S-covered Ir(111) at a coverage of 5.2 S atoms/nm², starting from the clean surface, surface area of 0.76 nm² per cell by r²SCAN+rVV10 (remark: from a provisional projection) -> ⟨ICOHP⟩ of the S–Ir bonds of an fcc-site S adatom bonded to 3 Ir -3.37 eV, mean sulfur–iridium bond order from ICOBI for added sulfur bound to 3 iridium atoms in a face-centered cubic hollow site 0.55